First-principles data

When beta-PbO2 (space group P42/mnm) is calculated with r2SCAN, the cohesive energy is 3.76 eV per atom. When it is measured, the cohesive energy is 3.34 eV per atom (heats of formation).
When Na3WO4Cl (space group P4/nmm) is calculated with r2SCAN+rVV10, the cohesive energy is 5.02 eV per atom.